{"compound": "aqueous conversion of [Mn(C2H5O7P2)(OH)(H2O)3]⁻ (octahedral, quintet, ligand bound by 2 phosphoryl O, protonated at alcohol O and phosphoryl O) to [Mn(C2H6O7P2)(OH)2(H2O)2]⁻ (octahedral, quintet, ligand bound by 2 phosphoryl O, protonated at alcohol O and phosphoryl O ×2)", "system": "balanced by liquid water; ligand, in any protonation state: 1-hydroxyethane-1,1-diphosphonate", "method": "r²SCAN-D4/SMD//B3LYP-D4 with no outer waters", "remark": "not checked against measurements", "standard Gibbs energy change at 25 °C [kJ/mol]": 1.7}